First-principles data

Compound  Symmetry  Theory  Result
Sr6CaMg5  Cmmm  r²SCAN  mean Sr Bader volume 26.8 Å³; mean Ca Bader volume 30.7 Å³; mean Mg Bader volume 55.0 Å³
BaPtZn3  Imma  r²SCAN  mean Ba Bader volume 28.3 Å³; mean Pt Bader volume 27.7 Å³; mean Zn Bader volume 18.8 Å³
Sc4Co3Zn  P4/mmm  r²SCAN  mean Sc Bader volume 11.2 Å³; mean Co Bader volume 21.5 Å³; mean Zn Bader volume 22.0 Å³
Ti5Te8  C2/m  r²SCAN+rVV10  mean Ti Bader volume 11.4 Å³; mean Te Bader volume 34.7 Å³
FeCo  P-3m1  r²SCAN  mean Fe Bader volume 11.0 Å³; mean Co Bader volume 11.7 Å³
CsAu3Si  C2/m  r²SCAN  mean Cs Bader volume 36.6 Å³; mean Au Bader volume 27.8 Å³; mean Si Bader volume 13.5 Å³
Li2MoO3(TeO3)  P2_1/c  r²SCAN  mean Li Bader volume 3.2 Å³; mean Mo Bader volume 9.2 Å³; mean Te Bader volume 17.7 Å³; mean O Bader volume 14.8 Å³
K2PtSe2  Immm  r²SCAN+rVV10  mean K Bader volume 21.0 Å³; mean Pt Bader volume 25.8 Å³; mean Se Bader volume 32.1 Å³
KAgBiCl5  C2/c  r²SCAN+rVV10  mean K Bader volume 22.4 Å³; mean Ag Bader volume 24.1 Å³; mean Bi Bader volume 20.5 Å³; mean Cl Bader volume 33.4 Å³
Y4Ni3Si  Pmm2  r²SCAN  mean Y Bader volume 17.0 Å³; mean Ni Bader volume 23.8 Å³; mean Si Bader volume 26.4 Å³
Ca3Ta2O8  C2/c  r²SCAN  mean Ca Bader volume 12.6 Å³; mean Ta Bader volume 9.4 Å³; mean O Bader volume 15.7 Å³
Sc4CPS2  P2/m  r²SCAN  mean Sc Bader volume 10.2 Å³; mean C Bader volume 19.4 Å³; mean P Bader volume 25.0 Å³; mean S Bader volume 24.7 Å³
chalcopyrite CdSnP2  I-42d  r²SCAN+rVV10  mean Cd Bader volume 21.8 Å³; mean Sn Bader volume 22.3 Å³; mean P Bader volume 28.4 Å³
LaRhAu2  I4/mmm  r²SCAN  mean La Bader volume 18.3 Å³; mean Rh Bader volume 19.3 Å³; mean Au Bader volume 20.8 Å³
SbH  C2/m  r²SCAN+rVV10  mean Sb Bader volume 39.5 Å³; mean H Bader volume 10.3 Å³
LiGd2MoO6  C2/m  r²SCAN+U  mean Li Bader volume 2.9 Å³; mean Gd Bader volume 14.8 Å³; mean Mo Bader volume 9.1 Å³; mean O Bader volume 12.9 Å³
cubic perovskite BaPaO3  -  r²SCAN  mean Ba Bader volume 26.2 Å³; mean Pa Bader volume 16.8 Å³; mean O Bader volume 15.8 Å³
Sr20Ta8O39  P1  r²SCAN  mean Sr Bader volume 16.8 Å³; mean Ta Bader volume 9.9 Å³; mean O Bader volume 15.1 Å³
Y3Au2Cd3  P-62m  r²SCAN  mean Y Bader volume 16.5 Å³; mean Au Bader volume 29.6 Å³; mean Cd Bader volume 27.8 Å³
NiPt2Cu2  C2/m  r²SCAN  mean Ni Bader volume 10.4 Å³; mean Pt Bader volume 16.9 Å³; mean Cu Bader volume 10.5 Å³
SrCu2GeSi  I4mm  r²SCAN  mean Sr Bader volume 17.4 Å³; mean Cu Bader volume 15.4 Å³; mean Ge Bader volume 21.5 Å³; mean Si Bader volume 19.5 Å³
Sr2Cu3InSn4  P-4m2  r²SCAN  mean Sr Bader volume 19.9 Å³; mean Cu Bader volume 18.9 Å³; mean In Bader volume 24.4 Å³; mean Sn Bader volume 28.7 Å³
Hf4ZnC2Sb  P-6m2  r²SCAN  mean Hf Bader volume 13.8 Å³; mean Zn Bader volume 23.7 Å³; mean C Bader volume 14.2 Å³; mean Sb Bader volume 26.8 Å³
Nb3Ni2  I4/mmm  r²SCAN  mean Nb Bader volume 16.0 Å³; mean Ni Bader volume 13.8 Å³